{"compound": "Nb2MoB2", "space_group": "P4/mbm", "system": "(100) surface", "method": "r2SCAN", "surface energy [J/m2]": 3.65}
{"compound": "SnRhCuS4", "space_group": "P4122", "system": "(001)-oriented surface", "method": "r2SCAN", "surface energy [J/m2]": 0.70}
{"compound": "Sc16CrAl47", "space_group": "I4/mmm", "system": "(301) surface", "method": "r2SCAN", "surface energy [J/m2]": 1.55}
{"compound": "Sn2Ni2NbSc", "space_group": "I-42d", "system": "(105)-oriented surface, ISPIN = 1", "method": "r2SCAN", "surface energy [J/m2]": 2.11}
{"compound": "Ni3Fe5", "space_group": "P4/mmm", "system": "(104)-oriented surface", "method": "r2SCAN", "surface energy [J/m2]": 2.34}
{"compound": "MgCr2S4", "space_group": "Fd-3m", "system": "(110) surface", "method": "r2SCAN", "surface energy [J/m2]": 1.04}
{"compound": "InAg5Y12", "space_group": "Immm", "system": "(013)-oriented surface", "method": "r2SCAN", "surface energy [J/m2]": 1.13}
{"compound": "Sn3Ba4O10", "space_group": "Cmce", "system": "(001)-oriented surface", "method": "r2SCAN", "surface energy [J/m2]": 0.85}
{"compound": "NbCoLaCaO6", "space_group": "Pc", "system": "(011)-oriented surface", "method": "r2SCAN", "remark": "may be polar", "surface energy [J/m2]": 1.18}
{"compound": "Ga2Cr3VC2", "space_group": "P3m1", "system": "(10-11)-oriented surface, ISPIN = 1", "method": "r2SCAN", "surface energy [J/m2]": 2.15}
{"compound": "TiMoIr6", "space_group": "Fm-3m", "system": "(331) surface", "method": "r2SCAN", "surface energy [J/m2]": 3.14}
{"compound": "Rh5CdGa4", "space_group": "P4/mmm", "system": "(001) surface", "method": "r2SCAN", "surface energy [J/m2]": 1.60}
{"compound": "La4Ge2Bi", "space_group": "I-42d", "system": "(301)-oriented surface", "method": "r²SCAN+rVV10", "surface energy [J/m2]": 1.03}
{"compound": "BiAuCa", "space_group": "F-43m", "system": "(100)-oriented surface", "method": "r²SCAN+rVV10", "surface energy [J/m2]": 0.82}
{"compound": "FeNa2F5", "space_group": "C2/c", "system": "(100)-oriented surface", "method": "r2SCAN", "surface energy [J/m2]": 0.33}
{"compound": "calcium molybdenum oxide", "space_group": "C2/m", "system": "(001)-oriented surface", "method": "r2SCAN", "surface energy [J/m2]": 0.38}